r²SCAN with spin–orbit coupling + a Boltzmann size-effect model predicts that B2 AlOs (averaged over orientations, single crystal with fully diffuse surfaces) (remark: not checked against measurements; its bulk resistivity comes from a calculation that missed its lab check) has a resistivity of a 5 nm wide square wire at 295 K of 19.8 μΩ cm, a resistivity of a 10 nm wide square wire at 295 K of 13.6 μΩ cm, a resistivity of a 20 nm wide square wire at 295 K of 10.5 μΩ cm and a resistivity of a 50 nm wide square wire at 295 K of 8.79 μΩ cm.

r²SCAN + a Boltzmann size-effect model gives LuSi (Cmcm) ((100) top surface, current in that plane and perpendicular to [001], single crystal with fully diffuse surfaces) (remark: not checked against measurements; its bulk resistivity comes from a calculation that missed its lab check) a resistivity of a 5 nm wide square wire at 295 K of 115 μΩ cm, a resistivity of a 10 nm wide square wire at 295 K of 70.9 μΩ cm and a resistivity of a 20 nm wide square wire at 295 K of 49.4 μΩ cm.

r²SCAN + a Boltzmann size-effect model gives β1-NiZn (P4/mmm) (averaged over orientations, single crystal with fully diffuse surfaces) (remark: not checked against measurements; its bulk resistivity comes from a calculation that missed its lab check) a resistivity of a 5 nm wide square wire at 295 K of 26.7 μΩ cm, a resistivity of a 10 nm wide square wire at 295 K of 15.4 μΩ cm, a resistivity of a 20 nm wide square wire at 295 K of 9.67 μΩ cm and a resistivity of a 50 nm wide square wire at 295 K of 6.20 μΩ cm.

r²SCAN + a Boltzmann size-effect model predicts that C16 copper dialuminide ((100) top surface, current in that plane and perpendicular to [001], single crystal with fully diffuse surfaces) (remark: not checked against measurements; its bulk resistivity comes from a calculation that missed its lab check) has a resistivity of a 5 nm wide square wire at 295 K of 25.8 μΩ cm, a resistivity of a 10 nm wide square wire at 295 K of 15.5 μΩ cm and a resistivity of a 20 nm wide square wire at 295 K of 10.3 μΩ cm.

r²SCAN + a Boltzmann size-effect model gives InPd (Pm-3m) ((111) top surface, current in that plane and perpendicular to [10-1], single crystal with fully diffuse surfaces) (remark: not checked against measurements; its bulk resistivity comes from a calculation that missed its lab check) a resistivity of a 5 nm wide square wire at 295 K of 26.9 μΩ cm, a resistivity of a 10 nm wide square wire at 295 K of 18.6 μΩ cm and a resistivity of a 20 nm wide square wire at 295 K of 14.3 μΩ cm.

PBEsol + a Boltzmann size-effect model predicts that Cd3In (Pm-3m) ((110) top surface, current in that plane and perpendicular to [001], single crystal with fully diffuse surfaces) (remark: not checked against measurements; its bulk resistivity comes from a calculation that missed its lab check; the lattice has imaginary phonons at 295 K in one or more functionals) has a resistivity of a 5 nm wide square wire at 295 K of 23.8 μΩ cm, a resistivity of a 10 nm wide square wire at 295 K of 15.7 μΩ cm and a resistivity of a 20 nm wide square wire at 295 K of 11.6 μΩ cm.

r²SCAN + a Boltzmann size-effect model predicts that titanium tin carbide MAX phase ((10-11) top surface, current along [-12-10], single crystal with fully diffuse surfaces) (remark: not checked against measurements; its bulk resistivity comes from a calculation that missed its lab check) has a resistivity of a 5 nm wide square wire at 295 K of 26.4 μΩ cm, a resistivity of a 10 nm wide square wire at 295 K of 18.6 μΩ cm and a resistivity of a 20 nm wide square wire at 295 K of 14.6 μΩ cm.

r²SCAN + a Boltzmann size-effect model predicts that Ni2In3 (P-3m1) ((11-20) top surface, current in that plane and perpendicular to [0001], single crystal with fully diffuse surfaces) (remark: not checked against measurements; its bulk resistivity comes from a calculation that missed its lab check) has a resistivity of a 5 nm wide square wire at 295 K of 28.4 μΩ cm, a resistivity of a 10 nm wide square wire at 295 K of 17.4 μΩ cm and a resistivity of a 20 nm wide square wire at 295 K of 11.8 μΩ cm.

r²SCAN + a Boltzmann size-effect model gives C15 Al2Ca (Fd-3m) ((111) top surface, current in that plane and perpendicular to [10-1], single crystal with fully diffuse surfaces) (remark: not checked against measurements; its bulk resistivity comes from a calculation that missed its lab check) a resistivity of a 5 nm wide square wire at 295 K of 32.9 μΩ cm, a resistivity of a 10 nm wide square wire at 295 K of 21.0 μΩ cm and a resistivity of a 20 nm wide square wire at 295 K of 15.1 μΩ cm.

RPBE + a Boltzmann size-effect model predicts that B2 ruthenium monosilicide (averaged over orientations, single crystal with fully diffuse surfaces) (remark: not checked against measurements; its bulk resistivity comes from a calculation that missed its lab check) has a resistivity of a 5 nm wide square wire at 295 K of 37.5 μΩ cm, a resistivity of a 10 nm wide square wire at 295 K of 21.5 μΩ cm, a resistivity of a 20 nm wide square wire at 295 K of 13.2 μΩ cm and a resistivity of a 50 nm wide square wire at 295 K of 8.10 μΩ cm.

r²SCAN with spin–orbit coupling + a Boltzmann size-effect model gives LaPd2Si2 (I4/mmm) (averaged over orientations, single crystal with fully diffuse surfaces) (remark: not checked against measurements; its bulk resistivity comes from a calculation that missed its lab check) a resistivity of a 5 nm wide square wire at 295 K of 48.1 μΩ cm, a resistivity of a 10 nm wide square wire at 295 K of 34.3 μΩ cm, a resistivity of a 20 nm wide square wire at 295 K of 27.2 μΩ cm and a resistivity of a 50 nm wide square wire at 295 K of 23.1 μΩ cm.

r²SCAN + a Boltzmann size-effect model predicts that PPd5Zn (P4/mmm) ((100) top surface, current in that plane and perpendicular to [010], single crystal with fully diffuse surfaces) (remark: not checked against measurements; its bulk resistivity comes from a calculation that missed its lab check) has a resistivity of a 5 nm wide square wire at 295 K of 26.6 μΩ cm, a resistivity of a 10 nm wide square wire at 295 K of 19.0 μΩ cm and a resistivity of a 20 nm wide square wire at 295 K of 14.9 μΩ cm.

r²SCAN + a Boltzmann size-effect model gives Nb3Be2 (P4/mbm) ((100) top surface, current along [001], single crystal with fully diffuse surfaces) (remark: not checked against measurements; its bulk resistivity comes from a calculation that missed its lab check) a resistivity of a 5 nm wide square wire at 295 K of 39.2 μΩ cm, a resistivity of a 10 nm wide square wire at 295 K of 34.0 μΩ cm and a resistivity of a 20 nm wide square wire at 295 K of 31.6 μΩ cm.

r²SCAN + a Boltzmann size-effect model predicts that C54 titanium disilicide (Fddd) ((011) top surface, current in that plane and perpendicular to [100], single crystal with fully diffuse surfaces, with a the shortest axis and c the longest) (remark: not checked against measurements; its bulk resistivity comes from a calculation that missed its lab check) has a resistivity of a 5 nm wide square wire at 295 K of 43.4 μΩ cm, a resistivity of a 10 nm wide square wire at 295 K of 27.3 μΩ cm and a resistivity of a 20 nm wide square wire at 295 K of 19.1 μΩ cm.

r²SCAN + a Boltzmann size-effect model predicts that Heusler Ag2InLi (Fm-3m) (averaged over orientations, single crystal with fully diffuse surfaces) (remark: not checked against measurements; its bulk resistivity comes from a calculation that missed its lab check) has a resistivity of a 5 nm wide square wire at 295 K of 25.7 μΩ cm, a resistivity of a 10 nm wide square wire at 295 K of 16.5 μΩ cm, a resistivity of a 20 nm wide square wire at 295 K of 11.7 μΩ cm and a resistivity of a 50 nm wide square wire at 295 K of 8.98 μΩ cm.

PBEsol + a Boltzmann size-effect model gives YPd2Si2 (I4/mmm) (averaged over orientations, single crystal with fully diffuse surfaces) (remark: not checked against measurements; its bulk resistivity comes from a calculation that missed its lab check) a resistivity of a 5 nm wide square wire at 295 K of 42.3 μΩ cm, a resistivity of a 10 nm wide square wire at 295 K of 29.7 μΩ cm, a resistivity of a 20 nm wide square wire at 295 K of 23.3 μΩ cm and a resistivity of a 50 nm wide square wire at 295 K of 19.6 μΩ cm.